Calculated properties

HSE06 gives La2Bi2Ti3O12 (space group I4/mmm) a V/N of 12.6 Å^3/atom.
r2SCAN gives As2 Na1 Tc3 (space group C2/m) a theoretical density of 7.14 g/cm3, a decomposition energy (negative if stable) of -34 meV/atom, a cohesive energy per atom of 4.58 eV per atom and a DOS at the Fermi level of 0.45 per eV per atom.
r2SCAN predicts that Rh1 Sc2 Y1 (space group Pnma) has a bulk modulus B0 of 70 GPa.
r2SCAN predicts that Co3 Ti4 (space group R3̄) has a V/N of 13.8 Å^3/atom.